Task: estimate the r²SCAN+rVV10 result for ordered TiS$_{0.5}$Se$_{0.5}$Te [P3m1, No. 156] ((0001) in-plane biaxial strain of -1.2%).
Answer: cell volume per atom 24 A^3/atom

Q: What does GGA-PBEsol give for OSb$_{2}$Sr$_{4}$ [I4mm, No. 107] ((001) in-plane biaxial strain of -1.2%)?
A: The cell volume per atom is 29 A^3/atom.

Q: What does GGA-PBEsol give for the Hf-Fe compound Hf$_{4}$Fe [I4/m, No. 87] (P = 6 GPa)?
A: The net magnetization is 0.0 μB/atom.

Q: What does PET-MAD-S 1.6 (machine-learned potential) give for the Au-Cu compound Au$_{3}$Cu$_{5}$ [Cmmm, No. 65] (P = 6 GPa) (remark: without LO-TO splitting)?
A: The highest optical phonon frequency at Γ is 222 1/cm.

Q: What does GGA-PBEsol give for L12 Pt$_{3}$Zr?
A: The density of states N(E) averaged over approximately E$_{F}$ ± 0.2 eV is 0.162 states/eV per atom and the average band velocity magnitude at E$_{F}$ is 3.804 10⁵ m/s.

Q: What does LDA give for Al$_{2}$NP [Pmn2$_{1}$, No. 31] (cell parameters taken from Ga$_{2}$NP)?
A: The calculated minimum direct band gap is 0.160 eV.

Task: estimate the r²SCAN result for Al$_{5}$As$_{5}$GaP [P3m1, No. 156].
Answer: cell volume per atom 22 A^3/atom

Task: estimate the PBEsol+D3(BJ) result for cesium aluminum hydride (Cs$_{2}$AlH$_{5}$) [P4/mmm, No. 123] (remark: without LO-TO splitting).
Answer: highest optical phonon frequency at Γ 1489 1/cm

Q: What does HSE12 give for calcium magnesium carbide (CaMgC$_{4}$) [Cmmm, No. 65]?
A: The calculated minimum direct band gap is 4.106 eV.

Task: estimate the HISS result for the Y-Sc-Pd-Cu compound YScPdCu [F$\bar{4}$3m, No. 216].
Answer: cell volume per atom 20 A^3/atom

Q: What does GGA-PBEsol give for Cu$_{2}$S$_{3}$SeSnZn [P1, No. 1]?
A: The lowest zone-centre optic mode frequency (negative when imaginary) is 69.42 1/cm.

Q: What does r²SCAN give for ordered Ta$_{0.5}$Nb$_{0.5}$VC [P3m1, No. 156]?
A: The density of states N(E) averaged over approximately E$_{F}$ ± 0.2 eV is 0.363 states/eV per atom, the direction-averaged ω$_{p}$ is 2.799 eV, the ab-plane unscreened plasma frequency is 2.731 eV, the Drude plasma energy ħω_p along the c axis is 2.931 eV, the ρ$_{0λ}$ averaged over transport directions is 25.29 10⁻¹⁶ Ω m² and the ρλ figure of merit for basal-plane transport is 26.19 10⁻¹⁶ Ω m².

Q: What does r²SCAN give for C$_{2}$Ga$_{2}$Ti$_{3}$V [P3m1, No. 156]?
A: The cell volume per atom is 13 A^3/atom.

Task: estimate the GGA-PBEsol result for Hg$_{3}$Mg$_{3}$S$_{5}$Te [P3m1, No. 156] (cell parameters taken from Cd$_{3}$Mg$_{3}$S$_{5}$Te).
Answer: lowest zone-centre optic mode frequency (negative when imaginary) 10.33 1/cm

Q: What does GGA-PBEsol give for the Mn-Rh-Pt-Al compound MnRhPtAl [F$\bar{4}$3m, No. 216]?
A: The density of states N(E) averaged over approximately E$_{F}$ ± 0.2 eV is 0.505 states/eV per atom, the average band velocity magnitude at E$_{F}$ is 4.388 10⁵ m/s, the spin polarization near the Fermi level is -16.33 % and the highest spin moment of any atom is 3.716 μ_B.

Q: What does GFN1-xTB (tight binding) give for Mo$_{3}$S$_{7}$SeSn [P3m1, No. 156] (remark: doubtful: it relaxed to a cell whose proportions differ from the given one's by over 8%)?
A: The cell volume per atom is 18 A^3/atom.